Simulation summary

[MACE-MPA-0 (machine-learned potential)] Mo₃VTeSSe₆ (No. 6) (remark: doubtful: it includes the strain energy of another functional's geometry): mixing energy relative to Mo₃VS₂Se₆ and Mo₃VTe₂Se₆ in the Pm structure = -4.140 meV per atom